Relaxed structures from a DFT study of these cases:
- bulk monoclinic (P21/c) Hf0.5Zr0.5O2; ordered alloy, clamped to the polar phase's lattice in its (001) plane, twofold axis a along the polar phase's long axis
- bulk CsCl-type RuAl; stress-free
- a shorted capacitor of monoclinic (P21/c) Hf0.5Zr0.5O2 (001) between RuAl(110) electrodes; 8 cation planes thick, ordered alloy, clamped to the polar phase's lattice, twofold axis a along the polar phase's long axis, CsCl-type RuAl strained to fit the film, abrupt single-domain model

They can include metastable forms, forms that only their symmetry keeps from distorting, and reference structures, such as a clean host or a free molecule. Many lattices were held, and may come from another functional. Learned potentials proposed many of the starting structures, and made any amorphous part.

A periodic stack of film and electrode (30 Al, 24 Hf, 96 O, 30 Ru and 24 Zr atoms), relaxed in r2SCAN+rVV10 with its third lattice vector free:
204
Lattice="5.2453 0 0 0.0046 15.1053 0 -0.0611 -2.207 31.7013" pbc="T T T"
Zr 2.842 7.456 0.082
Zr 2.8 12.405 0.079
Zr 2.776 2.466 0.183
O 1.814 9.145 0.417
O 1.681 14.139 0.387
O 1.618 4.049 0.518
O 3.913 0.875 1.031
O 3.901 5.864 1.086
O 3.983 10.893 1.234
O 1.181 1.366 1.333
O 1.217 11.428 1.299
O 1.186 6.405 1.381
O 3.44 3.149 2.111
O 3.402 8.117 2.132
O 3.432 13.189 2.079
Zr 2.353 14.891 2.302
Zr 2.346 4.889 2.39
Zr 2.389 9.885 2.355
Hf 5 2.004 2.756
Hf 4.995 7.06 2.775
Hf 4.993 12.059 2.754
O 0.789 3.735 3.046
O 0.76 8.793 3.004
O 0.78 13.806 2.997
O 3.862 0.467 3.701
O 3.87 5.503 3.751
O 3.866 10.522 3.785
O 1.315 0.975 3.935
O 1.322 11.055 3.94
O 1.317 6.018 3.974
O 4.406 2.717 4.721
O 4.43 7.753 4.744
O 4.399 12.801 4.702
Hf 0.18 14.548 4.928
Hf 0.177 4.473 4.963
Hf 0.181 9.522 4.954
Zr 2.799 1.61 5.344
Zr 2.809 6.66 5.375
Zr 2.807 11.69 5.361
O 1.78 3.37 5.591
O 1.799 8.42 5.579
O 1.771 13.443 5.583
O 3.948 0.06 6.337
O 3.953 5.095 6.364
O 3.959 10.133 6.37
O 1.195 0.591 6.544
O 1.202 5.622 6.559
O 1.203 10.665 6.55
O 3.372 2.299 7.332
O 3.381 12.385 7.331
O 3.367 7.338 7.35
Zr 2.353 14.142 7.547
Zr 2.355 4.059 7.554
Zr 2.357 9.107 7.554
Hf 4.979 1.204 7.96
Hf 4.986 6.241 7.971
Hf 4.986 11.283 7.968
O 0.738 2.962 8.186
O 0.734 8.006 8.178
O 0.748 13.039 8.189
O 3.846 -0.334 8.955
O 3.846 4.7 8.963
O 3.848 9.741 8.961
O 1.302 5.222 9.149
O 1.303 10.263 9.147
O 1.299 0.192 9.154
O 4.402 1.924 9.92
O 4.416 6.957 9.931
O 4.412 12 9.924
Hf 0.164 3.68 10.142
Hf 0.164 8.721 10.139
Hf 0.171 13.759 10.15
Zr 2.797 0.821 10.563
Zr 2.792 5.856 10.556
Zr 2.794 10.904 10.556
O 1.77 2.579 10.779
O 1.783 7.625 10.76
O 1.779 12.665 10.778
O 3.951 -0.732 11.565
O 3.947 4.299 11.56
O 3.948 9.342 11.551
O 1.191 4.83 11.74
O 1.197 9.869 11.746
O 1.198 -0.202 11.773
O 3.379 1.521 12.527
O 3.353 6.544 12.53
O 3.37 11.594 12.519
Zr 2.345 3.275 12.749
Zr 2.342 8.305 12.735
Zr 2.352 13.354 12.766
Hf 4.974 10.491 13.147
Hf 4.972 0.416 13.181
Hf 4.97 5.443 13.156
O 0.752 2.163 13.407
O 0.721 7.211 13.365
O 0.744 12.248 13.387
O 3.834 8.946 14.136
O 3.83 3.909 14.17
O 3.837 13.989 14.174
O 1.287 4.443 14.325
O 1.286 -0.608 14.407
O 1.282 9.462 14.358
O 4.373 1.159 15.112
O 4.393 6.171 15.106
O 4.365 11.228 15.064
Hf 0.158 7.904 15.335
Hf 0.16 2.906 15.356
Hf 0.154 12.96 15.353
Zr 2.807 10.075 15.72
Zr 2.8 0.073 15.806
Zr 2.765 5.079 15.756
O 1.722 1.775 16.029
O 1.751 6.846 15.979
O 1.716 11.817 15.997
O 3.968 8.559 16.729
O 3.937 3.536 16.811
O 3.974 13.599 16.775
O 1.172 4.071 16.877
O 1.254 9.1 17.025
O 1.238 -1.016 17.078
O 3.535 10.914 17.591
O 3.473 0.824 17.721
O 3.343 5.82 17.693
Zr 2.381 12.501 17.927
Zr 2.355 2.558 18.031
Zr 2.315 7.509 18.029
Hf 5.004 -0.292 18.346
Hf 4.994 4.767 18.297
Hf 4.998 9.747 18.264
O 0.842 1.37 18.641
O 0.546 6.6 18.553
O 0.79 11.475 18.701
O 1.544 4.027 19.318
O 3.518 8.694 19.295
O 3.448 13.48 19.425
Ru 3.389 3.806 20.592
Al 0.945 11.347 20.622
Ru 1.56 1.293 20.689
Ru 0.036 6.46 20.661
Ru 1.731 8.896 20.717
Ru 5.088 -1.252 20.833
Al 2.365 -1.038 20.83
Al 4.151 1.395 20.869
Al 0.684 3.909 20.903
Al 4.387 8.883 20.936
Ru 3.576 11.512 20.861
Al 2.667 6.327 21.005
Al 0.756 0.085 22.843
Ru 3.369 0.096 22.845
Al 2.508 2.616 22.775
Ru 5.129 2.599 22.827
Al 4.278 5.086 22.801
Al 0.881 7.675 22.835
Ru 0.003 10.182 22.82
Al 2.618 10.151 22.835
Ru 1.646 12.668 22.772
Ru 1.632 5.12 22.869
Ru 3.516 7.621 22.892
Al 4.266 12.65 22.954
Al 2.548 -1.175 24.904
Ru 5.17 -1.175 24.904
Al 4.289 1.339 24.909
Ru 1.676 1.352 24.866
Al 0.725 3.813 24.909
Ru 3.355 3.857 24.888
Al 2.548 6.377 24.905
Ru 5.17 6.377 24.904
Ru 1.741 8.9 24.925
Al 4.37 8.941 24.901
Al 0.811 11.416 24.902
Ru 3.424 11.405 24.947
Al 0.833 0.103 26.855
Ru 1.582 5.133 26.919
Ru 3.464 7.633 26.944
Ru 3.454 0.086 27.038
Al 2.481 2.604 26.979
Ru 5.095 2.574 26.992
Al 4.218 5.082 26.976
Al 0.818 7.666 27.009
Al 2.592 10.137 27.033
Ru -0.031 10.155 26.982
Ru 1.736 12.66 26.966
Al 4.35 12.672 26.968
Al 2.428 6.428 28.807
Ru 1.522 1.239 28.949
Al 0.71 3.872 28.875
Al 4.412 8.845 28.907
Al 0.953 11.36 28.939
Al 2.737 -1.314 28.982
Ru 0.014 -1.097 28.978
Ru 3.365 3.863 29.097
Ru 3.546 11.459 29.12
Al 4.153 1.411 29.185
Ru 5.06 6.296 29.152
Ru 1.706 8.951 29.217
O 1.658 -0.727 30.385
O 1.578 4.062 30.517
O 3.552 8.729 30.493
O 4.305 1.283 31.105
O 4.25 11.388 31.17
O 4.551 6.156 31.261
Hf 0.086 -2.056 31.463
Hf 0.095 3.011 31.546
Hf 0.1 7.99 31.515
